DFT results

r²SCAN+rVV10 predicts that the reaction Al-O + HCl → Al-Cl + H-O of one molecule with one Al-O bond in glassy Zr₂Al₂O₇ (product, at a typical 2.08 Å Al–O bond, attacked Al bonded to 5 O, leaving O to 2 Al and 2 Zr at 91°, 94° and 109° to the bond) (remark: a learned potential made the glass; other bonds change too; the molecule falls apart with no barrier) has a Bader charge on the attacked Al atom of 2.47 e, a Bader charge on the leaving O atom of -1.41 e, an atoms-in-molecules (AIM) net charge of the molecule's chlorine of -0.81 e and a Bader charge on the transferred H atom of 0.61 e.

r²SCAN+rVV10 gives the reaction Al-N + H2S → Al-SH + H-N of one molecule with one Al-N bond in amorphous AlN (at one 1.97 Å bond picked as typical, with the attacked Al bonded to 4 N, and the leaving N to 4 Al at angles of 89°, 107° and 112° to the bond, in the product) (remark: a learned potential made the glass; other bonds change too; the molecule falls apart with no barrier) a Bader charge on the attacked Al atom of 2.38 e, a Bader charge on the leaving N atom of -2.04 e, an atoms-in-molecules (AIM) net charge of the molecule's sulfur of -1.02 e and a Bader charge on the transferred H atom of 0.36 e.